Calculated properties

Co5CuTi6 in Cmmm (using the Co5CuAl6 cell parameters) was studied in HISS, where its calculated bandgap equals 0.0 eV.